Simulation summary

alpha-quartz SiO2 (P3221), interstitial N, charge -1 by r2SCAN -> mean Bader charge on 3 O atoms at 2.8 Å from the defect centre -1.62 e, net atomic charge from Bader analysis for one O atom 3.0 Å from the center of the defect -1.60 e, mean Bader charge on 2 O atoms at 3.2 Å from the defect centre -1.62 e, mean Bader charge on 2 O atoms at 3.3 Å from the defect centre -1.62 e, net atomic charge from Bader analysis for one Si atom 3.5 Å from the center of the defect 3.22 e, net atomic charge from Bader analysis for one O atom 4.1 Å from the center of the defect -1.60 e